DFT results

## ScCr$_{2}$AlO$_{6}$ [R3]
PBEsol+U results
net magnetic moment: 0.6 μB/atom

## ordered In$_{0.625}$Ga$_{0.375}$S [Pm]
evGW@r2SCAN results
theoretical band gap: 2.1 eV

## L12 CrPd$_{3}$
HSE results
density of states within about 0.4 eV of the Fermi level: 0.682 states/eV per atom
spin polarisation near the Fermi level: -19.45 %
largest spin moment on one atom: 3.780 μB

## CaCoF$_{5}$ [C2/m], -3% biaxial (001) strain at constant perpendicular cell length
r²SCAN results
remark: doubtful: a control may not isolate what it is meant to, or may not be quite as described
mean in-plane stress, positive in tension: -8.110 GPa